Calculated properties

Task: estimate the PBE result for rhombohedral Sb(11-20) surface in R-3m (13.1 Å film).
Answer: average distance from each atom to its closest neighbor 2.883 Å, film thickness t from the outermost nuclear positions 10.72 Å and shortest interatomic distance 2.854 Å